Computed values

an independent-particle absorption spectrum (r²SCAN+rVV10, shifted to HSE06's gap) predicts that Al5Nb3O12 (aluminum niobium oxide) in #165 has a calculated offset of the absorption edge above Eg of 0.09 eV, a birefringence value (Δn) at λ = 589 nm of 0.831 and a refractive index at a wavelength of 589 nm of 2.59.